First-principles data

According to HSE06 on r²SCAN geometries, a Ga atom (bonded to 4 O; 2.48 Å from the defect) at an O vacancy (charge +2; the missing O was bonded to 1 In and 2 Ga; nearest metals In at 2.3 Å, Ga at 2.5 Å, Zn at 2.9 Å, Ga at 3.1 Å and Ga at 3.5 Å) in reduced-density amorphous InGaZnO4 (ρ = 5.53 g cm⁻³) (remark: such values missed their lab check; a learned potential made the glass) has a ⁷¹Ga C_Q of 20.2 MHz.